Simulation summary

At the HSE06 on r2SCAN+rVV10 geometries level, HfO2, polar orthorhombic phase (Pca21) ((011)-oriented film under 0% epitaxial (biaxial) strain, coherent switching in which polar and spacer layers interchange) shows a calculated band gap (at the transition state) of 6.43 eV. According to ωB97M-V//ωB97X-D3(BJ), gaseous SiF3(NH2) (name: aminotrifluorosilane) (remark: the ion is at best metastable) has a Si 3p component of the MO hosting the attached electron after geometry relaxation of the anion of 31 %, a Si 3s component of the MO hosting the attached electron after geometry relaxation of the anion of 30 %, a F 2p component of the MO hosting the attached electron after geometry relaxation of the anion of 17 %, a N 2p component of the MO hosting the attached electron after geometry relaxation of the anion of 6 %, an excess-electron orbital weight outside the occupied free-atom shells (relaxed anion) of 13 % and a √⟨r²⟩ of the excess-electron orbital at the anion's equilibrium structure of 1.9 Å. At the ωB97M-V//ωB97X-D3(BJ) level, the gas-phase dissociative ionization e⁻ + Mg(tBu)Cl → Mg(tBu) + Cl⁺ + 2 e⁻ (remark: not checked against measurements) shows a thermochemical threshold at 0 K of 17.83 eV. At the hybrid DFT (HSE06) level, substitutional technetium (Tc_Si) in diamond cubic silicon (charge +1, spin 1, about Td symmetry, nucleus: Tc with 4 Si at 2.41 to 2.42 Å, part of the defect and with the most spin) (remark: transition-metal guests' couplings missed their lab check; not fully relaxed; the orbital term is left out, and may be large) shows a smallest-magnitude principal value of the ⁹⁹Tc hyperfine tensor of -154 MHz, a principal value of A(⁹⁹Tc) second largest in magnitude of -154 MHz, a largest-magnitude principal component of the technetium-99 hyperfine interaction of -154 MHz and a core-polarization contribution to the ⁹⁹Tc isotropic hyperfine coupling of -70.7 MHz.